Computed values

crystal, symmetry, case, method, remark, magnetic moment per atom [μ_B/atom], observed
cubic AlRuBa2O6, "Fm-3m, no. 225", under +1.5% shear between [110] and [001], v2-sregTM, not the ground state, 0.30, -
gamma′-AlNi3, "Pm-3m, no. 221", "+3.6% (110) biaxial strain, out-of-plane dimension fixed", HSE06, -, 0.32, unstrained AlNi3 (Pm-3m): saturation moment per atom = 0.0563 μB (magnetization measurement)
tetragonal Au4MnHf, "P4/mmm, no. 123", pressure: 4 GPa, HSE06, -, 0.73, -
rhombohedral FeInLa2O6, "R-3, no. 148", cell parameters taken from La2GaFeO6, PBEsol, -, 0.10, -